First-principles data

bare β-Si3N4(0001), surface Si atom (bonded to 3 N, and to F of the adsorbate; 0.2 Å below the adsorbate-free surface's top heavy atom; one of 2 alike) beside reacted CHF3 (split into CHF (on N) and 2 × F (on Si)), coverage 0.67 per nm² by PBEsol ΔSCF on r2SCAN+rVV10 geometries (remark: its lab check passed, but had no case like this; the surface is metastable, as it has a lower form; other products may be lower) -> Si 2p3/2 binding energy (referenced to the vacuum level of the adsorbate-free surface, calibrated to one measured line) 106.73 eV, Si 2p3/2 BE shift from the substrate signal 0.00 eV
gas-phase oxidative addition of CH3CH2I to RhCl3 to form Rh(C2H5)Cl3I by PW6B95-D3(BJ)//ωB97X-D3(BJ) (remark: the same calculation in ωB97M-V missed its lab check on activation energies; a ground state's spin is unsure; backside and radical paths weren't searched) -> enthalpy of the singlet transition state relative to the separated reactants at 298 K 15.7 kJ mol⁻¹
amorphous Ga-Zn-O with Ga:Zn = 5:1, O atom (bonded to 2 Ga and 1 Zn; 3.16 Å from the defect) at interstitial H (charge -1; as H on metal; nearest metals Ga at 1.7 Å, Zn at 1.7 Å, Ga at 3.0 Å, Ga at 3.1 Å and Ga at 3.2 Å) by HSE06 on r2SCAN geometries (remark: such values missed their lab check; a learned potential made the glass; usually not the lowest form at this charge; includes a lasting rearrangement of the glass) -> NQCC C_Q for ¹⁷O 6.42 MHz
4H-SiC (P63mc), P on C's site next to P on Si's site, on the hexagonal site of C and the quasi-cubic site of Si, net spin 1 μB at charge +1 and 0 μB at charge 0 by HISS (remark: one charge is never the lowest (negative U); from an extrapolated curve; such barriers missed their lab check, and real ones can be far lower) -> classical electron capture barrier at charge +1 from the configuration coordinate diagram 0.01 eV, classical barrier for hole capture at charge state 0 (configuration-coordinate diagram) 1.46 eV
amorphous In-Ga-Zn oxide (In:Ga:Zn = 2:1:2), Ga atom (neighbours O at 1.89, 1.92, 1.92 and 1.98 Å; H at 1.75 Å; nearest metal Ga at 2.98 Å; 1.75 Å from the defect) at interstitial H (charge -1; as H on metal; nearest metals Ga at 1.7 Å, In at 1.8 Å, Zn at 3.0 Å, In at 3.0 Å and Zn at 3.1 Å) by r2SCAN (remark: not checked against measurements; a learned potential made the glass; usually not the lowest form at this charge; includes a lasting rearrangement of the glass; without the cell's charged background, about 0.2 eV higher per unit of positive charge; with the core hole its sign may differ) -> initial-state Ga 1s core-level shift (CLS) from the mean Ga binding energy in the defect-free film 0.13 eV, initial-state ΔBE(Ga 1s) vs. the same atom without the defect 0.19 eV
tetragonal niobium trialuminide (I4/mmm), vacancy-mediated migration of In, substituting for Al, as a complex with a vacant Al site by optB86b-vdW on r2SCAN geometries (remark: the same calculation in r2SCAN missed its lab check) -> E_a for diffusion at constant c_v 0.69 eV
prereaction complex for gas-phase formation of Al(CH3S)(CH3)2 and HCl from Al(CH3)2Cl and CH3SH by protonolysis, singlet spin state by PBE0-D3(BJ)//ωB97X-D3(BJ) (remark: not checked against measurements) -> enthalpy change from the free reactants at 298 K -74.8 kJ mol⁻¹
rutile titanium(IV) oxide, F_O-F_O, charge +1, spin 1/2, about C1 symmetry, nucleus: O with 3 Ti at 1.88 to 2.03 Å, 2.03 Å from the atom with the most spin by r2SCAN on HSE06 geometries (remark: this charge is never the stable one) -> Voronoi spin population of the atom 0.009 electrons
monoclinic hafnium(IV) oxide, Sn_Hf-Li_i, N↑ − N↓ equivalent to 1 μB at q = 0 and 0 μB at q = -1, higher-lying local minimum at q = 0 by HSE06 (remark: one charge is never the lowest (negative U); such barriers missed their lab check, and real ones can be far lower) -> classical electron capture barrier at charge 0 from the configuration coordinate diagram 0.09 eV, electron capture barrier from Marcus theory (initial charge state 0) 0.07 eV
glassy Nb2O5, reaction Nb-O + CH3OH → Nb-OCH3 + H-O of one molecule with one Nb-O bond, single typical site: bond length 2.15 Å, Nb under attack with 6 O neighbors, departing O with 3 Nb neighbors and angles to the bond of 118° and 131° by transition-state theory on r2SCAN+rVV10 (remark: not checked against measurements; a learned potential made the glass; other bonds change too; includes the molecule's move from another atom, where it may react more easily; the attacked bond doesn't fully break; no tunnelling or back reaction) -> log10 of the pre-exponential factor in s⁻¹ at 25 °C, including the zero-point contribution 13.5, log10 of the pre-exponential factor in s⁻¹ at 400 °C, including the zero-point contribution 13.3, log10 of the pre-exponential factor in s⁻¹ at 900 °C, including the zero-point contribution 13.2
aqueous cleavage of the Si-C bond of Si(OH)2F-CH2SiH3 (a cluster model of SiC or SiCO) by water (helped by NH3), plus 3 explicit H2O, etchant conc. 1 M, proceeding associatively by PBE0-D3(BJ)/SMD//B3LYP-D4 (remark: this method missed its lab check) -> relative Gibbs energy of the pre-reactive complex (25 °C, separated reactants as zero) 6.3 kJ mol⁻¹, Gibbs free energy of the first transition state (Si-O bond formation and H transfer) relative to the separated reactants at 25 °C 46.6 kJ mol⁻¹, ΔG of the adduct intermediate with respect to the separate reactants at 25 °C 28.7 kJ mol⁻¹, Gibbs free energy of TS2 (Si–C bond cleavage with H transfer) relative to the separated reactants at 25 °C 121.4 kJ mol⁻¹, ΔG(separated reactants → product complex) at 25 °C -70.0 kJ mol⁻¹
monoclinic (P21/c) Hf0.5Zr0.5O2 with Ti on 12.5% of the cation sites, clamped to the polar phase's (001) plane at -2% biaxial strain, in its own lowest orientation, one quasi-random Hf14Zr14Ti4O64 cell by r2SCAN+rVV10 -> mean Born effective charge on Ti atoms 5.19 e, mean Born effective charge on Hf atoms 5.25 e, mean Born effective charge on Zr atoms 5.32 e, mean Born effective charge on O atoms -2.64 e